r2SCAN predicts that a dilute Cu solute in Ru5Rh in Cm has a Cu–vacancy binding energy of 0.17 eV. r2SCAN predicts that a dilute Cu impurity in Co-Ir compound CoIr₈ in I4/mmm has a Cu–vacancy binding energy of 0.03 eV. r2SCAN gives a dilute Cu solute in beta-WB in Cmcm a Cu–vacancy binding energy of -0.07 eV.